Computed values

| formula | case | functional | remark | B(attacked)–O(leaving) distance [Å] | separation between the B under attack and the incoming molecule's N [Å] | separation of the migrating hydrogen from the molecule-derived nitrogen [Å] | distance between the leaving-group oxygen and the transferring hydrogen [Å] |
|---|---|---|---|---|---|---|---|
| amorphous Si₃₀B₈O₇₂ (borosilicate glass, 4 B : 15 Si) | reaction B-O + NH3 → B-NH2 + H-O of one molecule with one B-O bond, at one 1.37 Å bond picked for a low product, with the attacked B bonded to 3 O, and the leaving O to 2 B at an angle of 130° to the bond, in the product | r2SCAN+rVV10 | the glass is a bond-switching model | 4.04 | 1.41 | 3.23 | 0.97 |